MgZn3O4 (P3m1), -1.5% biaxial strain in the (10-10) plane by DFT (PBE) -> strain normal to the (10-10) plane 1.566 %